First-principles data

When Hf₃C₂O (P3̄m1, trigonal) is calculated with r2SCAN, the V/N is 12.4 Å3/atom. When AuCd-type MoPt is calculated with EAM (force field), the V/N is 16.0 Å3/atom.